Simulation summary

formula	case	theory	remark	result
amorphous In-Zn oxide (In:Zn = 2:1)	In atom (bonded to 5 O; to 6 O without the defect; 2.07 Å from the defect) at an O vacancy (charge +2; the missing O was bonded to 4 In; nearest metals In at 2.0 Å, In at 2.1 Å, In at 2.3 Å, In at 2.6 Å and In at 3.4 Å)	LAK on r²SCAN geometries	such values missed their lab check, which had only other elements; a learned potential made the glass	nuclear quadrupole interaction constant C_Q(¹¹⁵In) -309 MHz
a-InGaO (In:Ga = 3:1)	In atom (bonded to 5 O; to 6 O without the defect; 2.45 Å from the defect) at an O vacancy (charge +2; the missing O was bonded to 2 In and 1 Ga; nearest metals In at 2.4 Å, In at 2.5 Å, Ga at 3.0 Å, In at 3.2 Å and Ga at 3.4 Å)	HSE06 on r²SCAN geometries	such values missed their lab check, which had only other elements; a learned potential made the glass	nuclear quadrupole interaction constant C_Q(¹¹⁵In) 251 MHz
a-InGaZnO4 obtained at a quenching rate of 270 K ps⁻¹	In atom (bonded to 4 O and 1 H; to 6 O without the defect; 1.92 Å from the defect) at an O vacancy holding one H (charge -1; as H on metal; the missing O was bonded to 1 In, 1 Ga and 2 Zn; nearest metals Zn at 1.7 Å, Zn at 1.8 Å, Ga at 1.8 Å, In at 2.6 Å and Zn at 3.3 Å)	r2SCAN	such values missed their lab check, which had only other elements; a learned potential made the glass; it may ionize in a larger cell; metals trap two of the electrons, and in HSE06 such forms are almost never as stable as charge +1	nuclear quadrupole interaction constant C_Q(¹¹⁵In) 213 MHz; quadrupolar asymmetry parameter ηQ 0.08
glassy In2O3	In atom (bonded to 6 O; 3.24 Å from the defect) at interstitial H (charge -1; as a hydroxyl; nearest metals In at 2.7 Å, In at 2.8 Å, In at 2.9 Å, In at 3.0 Å and In at 3.1 Å)	HSE06 on r²SCAN geometries	such values missed their lab check, which had only other elements; a learned potential made the glass; it may ionize in a larger cell; metals trap two of the electrons, and in HSE06 such forms are almost never as stable as charge +1	nuclear quadrupole interaction constant C_Q(¹¹⁵In) 95 MHz
a-In–Ga–Zn–O with cation ratio In:Ga:Zn = 3:1:2	In atom (bonded to 5 O; 3.93 Å from the defect) at interstitial H (charge -1; as H on metal; nearest metals Zn at 1.7 Å, In at 1.9 Å, Ga at 2.4 Å, Zn at 3.2 Å and In at 3.3 Å)	LAK on r²SCAN geometries	such values missed their lab check, which had only other elements; a learned potential made the glass; usually not the lowest form at this charge; the sign means little, as η is near 1	nuclear quadrupole interaction constant C_Q(¹¹⁵In) 126 MHz
a-In–Ga–Zn–O with cation ratio In:Ga:Zn = 10:1:1	In atom (bonded to 6 O; 3.03 Å from the defect) at interstitial H (charge +1; as a hydroxyl; nearest metals In at 2.6 Å, In at 2.7 Å, In at 2.7 Å, Ga at 2.9 Å and In at 3.0 Å)	r2SCAN	such values missed their lab check, which had only other elements; a learned potential made the glass	nuclear quadrupole interaction constant C_Q(¹¹⁵In) 200 MHz; quadrupolar asymmetry parameter ηQ 0.05
a-In–Ga–Zn–O with cation ratio In:Ga:Zn = 1:1:2	In atom (bonded to 5 O at 2.07 to 2.26 Å), defect-free, quenched sample 6	r2SCAN	such values missed their lab check, which had only other elements; a learned potential made the glass	nuclear quadrupole interaction constant C_Q(¹¹⁵In) 221 MHz; quadrupolar asymmetry parameter ηQ 0.31
a-In–Ga–Zn–O with cation ratio In:Ga:Zn = 2:1:1	In atom (bonded to 4 O; 3.50 Å from the defect) at interstitial H (charge -1; as H on metal; nearest metals In at 1.9 Å, In at 1.9 Å, In at 2.9 Å, Zn at 3.3 Å and Ga at 3.4 Å)	HSE06 on r²SCAN geometries	such values missed their lab check, which had only other elements; a learned potential made the glass; usually not the lowest form at this charge	nuclear quadrupole interaction constant C_Q(¹¹⁵In) -340 MHz
a-In–Ga–Zn–O with cation ratio In:Ga:Zn = 5:1:6	In atom (bonded to 6 O; 3.81 Å from the defect) at an O vacancy (charge 0; the missing O was bonded to 4 In; nearest metals In at 1.5 Å, In at 2.1 Å, In at 2.2 Å, In at 2.6 Å and Zn at 3.7 Å)	HSE06 on r²SCAN geometries	such values missed their lab check, which had only other elements; a learned potential made the glass	nuclear quadrupole interaction constant C_Q(¹¹⁵In) 295 MHz
a-In–Ga–Zn–O with cation ratio In:Ga:Zn = 5:1:3	In atom (bonded to 5 O; 3.46 Å from the defect) at an O vacancy holding two H (charge 0; as two H on metals; the missing O was bonded to 3 In and 1 Zn; nearest metals In at 2.0 Å, In at 2.5 Å, Zn at 2.5 Å, In at 2.7 Å and In at 2.8 Å)	HSE06 on r²SCAN geometries	such values missed their lab check, which had only other elements; a learned potential made the glass; includes a lasting rearrangement of the glass	nuclear quadrupole interaction constant C_Q(¹¹⁵In) -188 MHz
a-In–Ga–Zn–O with cation ratio In:Ga:Zn = 2:3:1	In atom (bonded to 5 O; to 6 O without the defect; 2.33 Å from the defect) at an O vacancy (charge 0; the missing O was bonded to 2 In and 1 Ga; nearest metals In at 2.2 Å, In at 2.3 Å, Ga at 2.9 Å, In at 3.0 Å and Zn at 3.4 Å)	LAK on r²SCAN geometries	such values missed their lab check, which had only other elements; a learned potential made the glass; it may ionize in a larger cell; the sign means little, as η is near 1	nuclear quadrupole interaction constant C_Q(¹¹⁵In) 356 MHz
a-InZnO (In:Zn = 5:1)	In atom (neighbours O at 2.01, 2.14, 2.19 and 2.25 Å; H at 1.83 Å; nearest metal In at 3.22 Å; 1.83 Å from the defect) at an O vacancy holding one H (charge +1; as H on metal; the missing O was bonded to 3 In and 1 Zn; nearest metals In at 2.0 Å, Zn at 2.5 Å, In at 2.6 Å, In at 2.8 Å and In at 3.0 Å)	LAK on r²SCAN geometries	such values missed their lab check, which had only other elements; a learned potential made the glass; the sign means little, as η is near 1	nuclear quadrupole interaction constant C_Q(¹¹⁵In) 192 MHz; quadrupolar asymmetry parameter ηQ 0.95
a-InGaO (In:Ga = 1:5)	In atom (bonded to 6 O at 2.05 to 2.54 Å), defect-free, quenched sample 2	LAK on r²SCAN geometries	such values missed their lab check, which had only other elements; a learned potential made the glass	nuclear quadrupole interaction constant C_Q(¹¹⁵In) -249 MHz
amorphous In-Ga-Zn oxide (In:Ga:Zn = 1:3:2)	In atom (bonded to 5 O at 2.05 to 2.28 Å), defect-free, quenched sample 1	HSE06 on r²SCAN geometries	such values missed their lab check, which had only other elements; a learned potential made the glass	nuclear quadrupole interaction constant C_Q(¹¹⁵In) -180 MHz
a-In–Ga–Zn–O with cation ratio In:Ga:Zn = 3:1:1	In atom (bonded to 6 O; 2.91 Å from the defect) at interstitial H (charge +1; as a hydroxyl; nearest metals In at 2.5 Å, Ga at 2.6 Å, In at 2.7 Å, In at 2.7 Å and In at 2.8 Å)	HSE06 on r²SCAN geometries	such values missed their lab check, which had only other elements; a learned potential made the glass	nuclear quadrupole interaction constant C_Q(¹¹⁵In) -284 MHz
amorphous In-Ga-Zn oxide (In:Ga:Zn = 4:2:3)	In atom (neighbours O at 2.12, 2.13, 2.15 and 2.22 Å; H at 1.87 Å; nearest metal In at 3.10 Å; 1.87 Å from the defect) at an O vacancy holding one H (charge +1; as H on metal; the missing O was bonded to 2 In and 1 Zn; nearest metals In at 2.0 Å, Zn at 2.1 Å, In at 2.1 Å, Ga at 3.5 Å and In at 3.5 Å)	r2SCAN	such values missed their lab check, which had only other elements; a learned potential made the glass	nuclear quadrupole interaction constant C_Q(¹¹⁵In) 159 MHz; quadrupolar asymmetry parameter ηQ 0.66
a-In–Ga–Zn–O with cation ratio In:Ga:Zn = 4:1:1	In atom (bonded to 5 O; 2.44 Å from the defect) at interstitial H (charge -1; as a hydroxyl; nearest metals In at 2.4 Å, In at 2.4 Å, In at 2.5 Å, In at 2.9 Å and Ga at 3.0 Å)	HSE06 on r²SCAN geometries	such values missed their lab check, which had only other elements; a learned potential made the glass; metals trap two of the electrons, and in HSE06 such forms are almost never as stable as charge +1; includes a lasting rearrangement of the glass	nuclear quadrupole interaction constant C_Q(¹¹⁵In) -266 MHz
a-InGaO (In:Ga = 1:1)	In atom (neighbours O at 2.04, 2.07, 2.08 and 2.10 Å; nearest metal Ga at 3.14 Å; 2.22 Å from the defect) at an O vacancy (charge +2; the missing O was bonded to 2 In and 1 Ga; nearest metals In at 2.2 Å, In at 2.4 Å, Ga at 2.8 Å, Ga at 3.1 Å and Ga at 3.4 Å)	r2SCAN	such values missed their lab check, which had only other elements; a learned potential made the glass; includes a lasting rearrangement of the glass	nuclear quadrupole interaction constant C_Q(¹¹⁵In) 394 MHz; quadrupolar asymmetry parameter ηQ 0.12
a-InZnO (In:Zn = 1:1)	In atom (bonded to 6 O at 2.09 to 2.52 Å), defect-free, quenched sample 2	LAK on r²SCAN geometries	such values missed their lab check, which had only other elements; a learned potential made the glass	nuclear quadrupole interaction constant C_Q(¹¹⁵In) -223 MHz
a-InGaO (In:Ga = 2:1)	In atom (with a share of the trapped electrons; neighbours O at 2.10, 2.18 and 2.40 Å; H at 2.11 Å; nearest metal In at 2.82 Å; 1.4 Å from the defect) at an O vacancy holding one H (charge -1; as H on metal; the missing O was bonded to 2 In and 1 Ga; nearest metals In at 1.4 Å, In at 1.9 Å, Ga at 2.2 Å, In at 3.4 Å and In at 3.4 Å)	HSE06 on r²SCAN geometries	such values missed their lab check, which had only other elements; a learned potential made the glass; metals trap two of the electrons, and in HSE06 such forms are almost never as stable as charge +1	nuclear quadrupole interaction constant C_Q(¹¹⁵In) -370 MHz; quadrupolar asymmetry parameter ηQ 0.52
a-In–Ga–Zn–O with cation ratio In:Ga:Zn = 2:1:2	In atom (bonded to 6 O; 3.91 Å from the defect) at an O vacancy holding one H (charge +1; as H on metal; the missing O was bonded to 3 In and 1 Ga; nearest metals Ga at 1.8 Å, In at 2.4 Å, In at 2.5 Å, In at 2.5 Å and Ga at 3.6 Å)	r2SCAN	such values missed their lab check, which had only other elements; a learned potential made the glass	nuclear quadrupole interaction constant C_Q(¹¹⁵In) -131 MHz; quadrupolar asymmetry parameter ηQ 0.37